PBE0-D3(BJ)/SMD//B3LYP-D4 predicts that the aqueous Y(OH)₂(H₂O)-OY(OH)₂(H₂O) + F⁻ reaction (Y–O cleavage, Y₂O₃ cluster model) (3 extra explicit H2O, [etchant] = 1 M, incoming ligand coordinates to the metal first) (remark: this method missed its lab check; rough, as its top isn't a saddle; the metal has fewer neighbors than in many solids, so may react far more easily than its film; the metal may hold too few waters; ωB97M-V's barriers on metals are below measured ones; forms with a further bridge, which can be much lower, were left out) has an overall free-energy barrier ΔG‡ (25 °C, largest climb from the reactants or any earlier minimum) of 28.9 kJ/mol and a log10 of the Eyring rate constant per bond (s⁻¹) at 25 °C and 1 M etchant of 7.7. r2SCAN+rVV10 predicts that one cesium atom on an unsupported 1H-WSe₂ monolayer with two neighbouring selenium vacancies on the upper side (adsorption geometry, approach from the underside) has a Cs Bader charge of 0.89 e, a Hirshfeld spin population of Cs, N↑ − N↓ of 0.00 Bohr magnetons, a N↑ − N↓ of 1 Bohr magnetons and a nearest-neighbour Cs–Se distance of 3.48 Å. harmonic transition-state theory on rev-vdW-DF2 predicts that the reaction Al(CH3CH(CH2)CH3)(Me-amd)* → Al(Me-amd)* + CH3CH(CH2)CH3* on Al-terminated Ni2Al3(10-11) (Me-amd: N,N'-dimethylacetamidinate) (remark: this method missed its lab check on barriers) has a log10(kf/s⁻¹) at 200 °C of -3.9, a log10(kf/s⁻¹) at 300 °C of -0.9, a log10(kf/s⁻¹) at 400 °C of 1.2 and a log10 kb (s⁻¹ per site, unit coverages) at 300 °C of 0.6. optB88-vdW//rev-vdW-DF2 gives the surface reaction HCOOH(ads) → COOH(ads) + H(ads) on Cp-covered Ru(101̄5) (1.8 Cp nm⁻²) (1.69 nm² surface supercell) (remark: not checked against measurements) a surface reaction energy ΔE, each adsorbate in its own cell of -0.73 eV. HSE06 predicts that Ge on Si's site next to a vacancy of N in beta-Si3N4 (P63/m) (in its lowest form at each charge) (remark: not checked against measurements) has a lowest principal elastic dipole moment at charge -1 and EF = Ev (positive sign: defect expands the lattice) of -10.1 eV, an intermediate principal double-force moment of the defect (elastic dipole, positive = expansive), charge -1, Fermi level at the top of the valence band of -1.5 eV and a maximum principal elastic dipole, charge -1, EF − E_VBM = 0 (positive for expansion) of 16.6 eV. TASK on r2SCAN geometries predicts that Zn₂SnO₄ (P₄₁₂₂) doped with 1.5×10^21 cm^-3 Ce on Sn sites (12.5% substitution) (without spin-orbit coupling, periodic arrangement of neutral dopant atoms, undoped bulk r2SCAN cell dimensions) (remark: the same calculation in HSE06 missed its lab check; other states lie between the host-like edges) has a calculated doping-induced band gap change between the host-like band edges of 0.190 eV. rev-vdW-DF2//r2SCAN+rVV10 gives the reaction N-AlCl2* + NH3 + NH3 → N-AlCl(NH2)* + NH3·HCl (co-reactant's ligand exchange; following N-H* + AlCl3 → N-AlCl2* + HCl; the grafted Al is bonded to one N and two NH2 of the surface) on AlN(10-10), with one NH2 on each top Al and one H on each top N (0.93 nm² cell) (remark: not checked against measurements; other bonds change too) a relative energy of the adsorbed product state before desorption (separated reactants = 0) of -0.46 eV. HSE06 predicts that vacant O site near the junction of HfO₂ with the (001) surface of Ge (0.2 Å into the amorphous HfO2 from interface 2, the lower (001) face of Ge against HfO2, at a site bonded to 2 Ge + 1 Hf) (remark: one site in one model; one charge is only metastable; this method missed its lab check; includes rebonding) has a vertical trap level ET − EV(Ge) for charge -2 → -1 of 0.07 eV, a Franck-Condon shift in the final state of the -2 → -1 charge transition of 0.73 eV and a configuration-coordinate difference ΔQ between the -1 and -2 charge states of 24.6 amu^½ Å. one-shot HSE06 on r2SCAN+rVV10 orbitals and geometries predicts that a vacuum-separated Hf₀.₅Zr₀.₅O₂ (112) slab containing 7 cation planes and constructed from the tetragonal structure (space group P42/nmc) (indices defined for lattice constants 3.6, 3.6, 5.2 Å, hafnium and zirconium occupying alternate planes, nothing adsorbed) (remark: not checked against measurements; it may have no barrier to the lower form; only metastable; the k-mesh can miss a band edge) has an ionization potential (IP) at the face with the higher vacuum level of 7.37 eV, a surface ionization potential on the side where the vacuum level lies lower of 7.24 eV, an EEA on the high-vacuum-level side of the film of 2.10 eV and an electron affinity (E_vac − EC), lower-E_vac surface of 1.97 eV. HSE06 on r2SCAN geometries predicts that a Ga atom (bonded to 5 O; 3.93 Å from the defect) at interstitial H (charge -1; as H on metal; nearest metals Ga at 1.6 Å, Ga at 2.8 Å, Ga at 2.9 Å, Ga at 3.0 Å and Ga at 3.2 Å) in amorphous Ga2O3 (remark: such values missed their lab check; a learned potential made the glass; usually not the lowest form at this charge) has a ⁷¹Ga quadrupole coupling C_Q (eQV_zz/h) of 16.8 MHz. optB86b-vdW on r2SCAN geometries gives Mg on Ti's site in RuTi (Pm-3m) (remark: not checked against measurements; may not be converged with the cell's size) a solution energy of Mg relative to bulk Mg and bulk Ti of 0.89 eV. r2SCAN predicts that Ga migration by the vacancy mechanism in wurtzite BeO (P63mc) (path: the lowest for long-range travel within one plane, on Be's site, paired with a vacancy of Be, charge -1) (remark: a rival form or path lies close; not checked against measurements) has a minimum eigenvalue of ΔPij = Pij(saddle) − ⟨Pij(ground state)⟩, averaged over orientations, P being the elastic dipole tensor (positive for expansion) of -1.4 eV, a second-largest eigenvalue of the migration dipole tensor P_sad − ⟨Pgs⟩, ground state averaged over its orientations, positive sign for dilation of 0.6 eV and a largest eigenvalue of ΔPij = Pij(saddle) − ⟨Pij(ground state)⟩ averaged over orientations (positive for lattice expansion) of 11.8 eV. rev-vdW-DF2 predicts that the band of the antisymmetric deformation of CH3 bonded to N (the higher in wavenumber of 2 such; 2 modes per cell) at the reacting site before the step NMe2* + H* → HNMe2 (earlier: HNMe2 dissociates at a bond to H) on clean (111) surface of rhodium (1.0 nm² supercell) (remark: such values missed their lab check in r2SCAN+rVV10) has an intensity-weighted mean harmonic frequency of 1423 cm^-1. HSE06-D3(BJ)//r2SCAN+rVV10 gives the etch step *W + *OH + HBr(g) → *W-Br + H2O(g) (HBr turning OH into H2O; once the site has reacted with 1 HBr) on clean m-WO₃(001) (surface unit cell of 1.08 nm²) (remark: not checked against measurements; other bonds change too) a reaction energy from the separated reactants to the separated products, at the best site found of 0.12 eV. r2SCAN on r2SCAN+rVV10 geometries gives a surface O atom (bonded to 2 Ti, and to Al of the adsorbate; level with the adsorbate-free surface's top heavy atom) beside intact adsorbed AlEt3 on clean (101)-oriented anatase-type TiO₂ surface (coverage = 0.86/nm2) (remark: at best metastable, as a reacted form is lower) an O Bader charge (ground state) of -1.30 e and a Bader charge of O with the core hole (hole charge included) of -0.82 e. RPBE//r2SCAN+rVV10 predicts that the etch step (*C)CH3 + H(g) → *C• + CH4(g) (H• breaking the last C-C back bond; once the site has reacted with 2 H2) on hydrogen-terminated diamond(100) (2×1), a single H on every dimer atom (surface unit cell of 1.01 nm²) (remark: r2SCAN+rVV10 missed its lab check on barriers; semilocal DFT tends to lower or remove radicals' barriers) has an Ea from the adsorbed state of 0.32 eV, an energy of the TS referenced to the separated reactants of 0.40 eV, a reverse barrier from the adsorbed products of 4.95 eV and an overall energy barrier, desorption included (largest energy rise from any state to any later state) of 0.40 eV. r2SCAN-D4//rev-vdW-DF2 predicts that solid Gd(bipy)(hfac)3 (molecular crystal, space group P-1, 4 formula units per primitive cell, hypothetical packing copied from the Tb analogue, an ordered model of a disordered crystal) (remark: the same calculation in rev-vdW-DF2 missed its lab check on differences between like compounds) has a static sublimation energy without vibrational contributions of 163.0 kJ/mol, a molar enthalpy of sublimation at T = 298 K, taken as the electronic sublimation energy minus 2RT of 158.0 kJ/mol and a ΔE_disp (D4 part of the static sublimation energy) of 105.6 kJ/mol. LAK on r2SCAN geometries gives a Zn atom (bonded to 5 O; to 4 O without the defect; 2.60 Å from the defect) at interstitial H (charge -1; as a hydroxyl; nearest metals Ga at 2.3 Å, Ga at 2.5 Å, Ga at 2.6 Å, Zn at 2.6 Å and In at 2.6 Å) in amorphous In-Ga-Zn oxide (In:Ga:Zn = 2:1:2) (remark: such values missed their lab check; a learned potential made the glass; metals trap two of the electrons, and in HSE06 such forms are almost never as stable as charge +1; includes a lasting rearrangement of the glass) a ⁶⁷Zn quadrupolar coupling constant C_Q of 20.9 MHz. rev-vdW-DF2 predicts that c-[C(O)CCHCHCHCH]* + O* → c-[C(O)CCCHCHCH]* + OH* on Ir(100) (remark: this method missed its lab check; the barrier may be too low, as DFT didn't follow the whole path) has an Ea relative to separately adsorbed reactants of 0.99 eV. PBEsol on HSE06 geometries predicts that the (F_{O} + Hf_{Al}) complex in α-aluminum oxide (spin-1/2 center with charge -1 and roughly C1 symmetry) has a total net spin on aluminum atoms of 0.22 electrons, a total net spin on fluorine atoms of 0.07 electrons, a total net spin on hafnium atoms of 0.47 electrons and a total net spin on oxygen atoms of 0.24 electrons. r2SCAN+rVV10 on r2SCAN geometries predicts that the recoil ejection of GeCl from the surface of Cl-terminated Ge(100)-(2×1) (one Cl per dimer atom) (25° off-normal (outward) kick at a random open azimuth on the entire GeCl unit, its Ge 2.03 Å under the highest atom and 3-fold Ge-Ge bonded to the surface, 1.28 nm² surface cell at 0 K) (remark: the same calculation in r2SCAN missed its lab check on differences between elements' cohesive energies) has a ΔE for removal of neutral GeCl to infinity (all atoms frozen) of 5.09 eV. PBEsol on HSE06 geometries gives the (Ge_{Zr} + V_{O}) complex in monoclinic zirconium dioxide (charge +1, spin 1/2, on the O site with 3 Zr at a mean 2.09 Å, about C1 symmetry, nucleus: Ge with 4 O at 1.82 to 2.09 Å, part of the defect and with the most spin) (remark: this charge is never the stable one; the isotropic part lacks core polarization) an a_iso(⁷³Ge) of -796 MHz and an anisotropic ⁷³Ge hyperfine coupling constant b (A∥ = a + 2b) of -11.4 MHz. ωB97X-D3(BJ) predicts that the vapor-phase ligand metathesis of SiH₂I₂ with SiH(CH₃)₃ giving SiH₃I and SiI(CH₃)₃ has a r(Si–H) for the bond formed in the first product of 1.48 Å, a Si-H Mayer BO (bond formed, product 1) of 0.95, a Hirshfeld charge of Si in the first product of 0.28 e, a length of the newly formed Si–I bond in the second product of 2.45 Å, a Mayer bond order of the new Si-I bond in the second product of 1.06 and a Si Hirshfeld charge (product 2) of 0.35 e. r2SCAN+rVV10//rev-vdW-DF2 predicts that the reaction W(CO)6(g) + chd(g) → W(s) + C6H6(g) + 1/2 CHCCHCHCCH(g) + 3 CO2(g) (chd: 1,3-cyclohexadiene) (remark: this method missed its lab check, putting depositions too far uphill) has an electronic energy change of the reaction, ΔE of -0.19 eV, a ΔrG at 200 °C, pi = 1 bar for every gas of -1.61 eV, a ΔrG at 300 °C, pi = 1 bar for every gas of -1.89 eV and a ΔrG at 400 °C, pi = 1 bar for every gas of -2.18 eV.